Computed values

Calculations on a Cl interstitial defect adjacent to S at a substitutional site (Cl_i–S_Si) in c-silicon (lowest-energy configuration for each charge state) with HSE06 (remark: it may have changed its form) yield a transition level above the valence band top at -2% biaxial strain in the (001) plane in the most favourable orientation (+1/0) of 0.716 eV.